DFT results

We ran HSE06+D3(BJ) on triclinic C20H20F6O4PS12 (space group #2) (at 0.5 GPa) and found that its density of states within about 0.4 eV of the Fermi level is 0.059 states/eV per atom.
When ZrCoSi (space group Pnma) (+2.4% biaxial strain in the (010) plane, other dimensions held) is calculated with r2SCAN+rVV10, the density of states within about 0.4 eV of the Fermi level is 0.671 states/eV per atom, the energy relative to the unstrained cell is 20.78 meV/atom and the mean in-plane stress, positive in tension is 8.997 GPa.
We ran HSE06 on orthorhombic BaCd2 (space group #74) and found that its density of states within about 0.4 eV of the Fermi level is 0.690 states/eV per atom, its shear modulus (Hill average) is 4.74 GPa, its Young's modulus (Hill average) is 13.41 GPa, its Poisson's ratio (Hill average) is 0.416, its longitudinal speed of sound in a polycrystal is 2.322 km/s and its transverse speed of sound in a polycrystal is 0.879 km/s.
When rhombohedral Ta3Nb4C2N5 (space group #160) (at 8 GPa) is calculated with r2SCAN, the density of states within about 0.4 eV of the Fermi level is 0.359 states/eV per atom.